Calculations on an unsupported (001) nanosheet comprising 6 cationic layers of orthorhombic Pca21-ZrO2 (polar axis along c, 1×2 supercell (53 Å²) with 2 OH⁻ adsorbed on the positive surface and 2 H⁺ on the negative surface, 1 Ca substituting for Zr and 1 oxygen vacancy, dopants in the outermost cation layer of the negative polar surface) with r2SCAN on r2SCAN+rVV10 geometries (remark: not checked against measurements; includes a lasting rearrangement of the host) yield a ΔE_sol per Ca, B1 CaO → m-ZrO2 of -0.823 eV per Ca.